DFT results

tantalum disilicide (TaSi2) (space group P6222), O bound to the Si vacancy, O next to 1 Si by DFT (r2SCAN) => shortest O-Si interatomic distance 1.68 Å, off-centre distance of oxygen from the closest ideal silicon site (vacated) 1.08 Å
NiSi (space group Pnma), Ga-O pair (Ga on Si's site and O off-centre on a vacant Ni site), MnP type structure, 96-site supercell, 2.03 Å apart, on lattice sites 2.31 Å apart, sharing no host neighbours, O beside 2 Si by DFT (r2SCAN) => shortest O-Si interatomic distance 1.70 Å, displacement of O from the ideal lattice site 1.12 Å